Task: estimate the PBE0-D3(BJ)//ωB97X-D3(BJ) result for the gas-phase dissociative ionization e⁻ + GaMe2(NHMe) → GaMe2 + NHMe⁺ (rearranged) + 2 e⁻ (remark: not checked against measurements).
Answer: 0 K thermochemical threshold energy 9.62 eV

Task: estimate the rev-vdW-DF2 result for the reaction CHCHCCCH2CHC* + O* → CCHCH2CCCHC* + OH* on Ir(111) (remark: not checked against measurements).
Answer: ΔEr (each adsorbed species calculated separately) 0.53 eV

Task: estimate the RPBE + dilute-defect thermodynamics result for Ta on the Al site in Al3Ta in I4/mmm (D022, mult. 4, site sym. -4m2) (remark: not checked against measurements).
Answer: apparent defect formation energy at 300 °C, stoichiometric composition 1.52 eV, Arrhenius formation energy at 300 °C in Al-rich material (0.2 at.% excess Al) 3.07 eV and Arrhenius formation energy at 300 °C in Ta-rich material (0.2 at.% excess Ta) 0.36 eV

Q: What does r2SCAN give for a Zn atom (bonded to 4 O; 2.43 Å from the defect) at interstitial H (charge -1; as a hydroxyl; nearest metals Ga at 2.2 Å, Zn at 2.4 Å, In at 2.7 Å, Ga at 2.8 Å and Zn at 2.9 Å) in low-density amorphous InGaZnO4 (5.53 g/cm³) (remark: not checked against measurements; a learned potential made the glass; metals trap two of the electrons, and in HSE06 such forms are almost never as stable as charge +1; includes a lasting rearrangement of the glass; without the cell's charged background, about 0.2 eV higher per unit of positive charge; with the core hole its sign may differ)?
A: The Zn 1s BE shift (initial state only) vs. mean Zn BE of the defect-free film is -0.06 eV and the change in the atom's initial-state Zn 1s binding energy on introducing the defect is -0.04 eV.

Q: What does ωB97M(2)//PBE0-D3(BJ) give for the gas-phase reaction Mg(thd)2 + HF → MgF(thd) + Hthd (thd: 2,2,6,6-tetramethyl-3,5-heptanedionato) (remark: not checked against measurements)?
A: The ΔH_298K for the reaction is 72.9 kJ mol⁻¹.

Task: estimate the r2SCAN+rVV10 result for a surface Hf atom (bonded to 6 O, and to Cl of the adsorbate; 1.8 Å below the adsorbate-free surface's top heavy atom) beside intact adsorbed AlMe2Cl on hydroxylated monoclinic HfO2 (-111) facet with 2.3 terminal OH and 2.3 μ-OH groups per nm² (adsorption density 0.76 nm⁻²).
Answer: shortest Hf-O bond distance 2.06 angstrom, distance from Hf to its farthest bonded O neighbor 2.27 angstrom and surface–adsorbate Hf–Cl bond length 2.68 angstrom

Task: estimate the r2SCAN result for the RhAl(110)/O-terminated α-quartz SiO2(0001) coincidence interface with Al substituted on Rh sites (one antisite in an interface area of 1.25 nm², surface-cell ratio 10:6, relative rotation 0°, mismatch accommodated in SiO2 (0.9%, -1.1%)) (remark: not checked against measurements; an idealized interface, with no sites tried inside the SiO2; the partner has distorted; the conductor would break within itself first; the fracture surfaces are metastable; the bare oxygen-rich face may have a lower form).
Answer: ΔE_seg^s, bulk RhAl substitutional site → RhAl fracture surface, antisite atom (negative if segregation is favored) -4.81 eV

Q: What does ωB97M-V//ωB97X-D3(BJ) give for gaseous Cu(OH)(Me-amd)⁺ (triplet, cation of: (N,N'-dimethylacetamidinato)(hydroxo)copper) (remark: the singlet is spin-contaminated, so the true gap is probably about twice this; a ground state's spin is unsure)?
A: The E(singlet) − E(triplet) is 0.07 eV.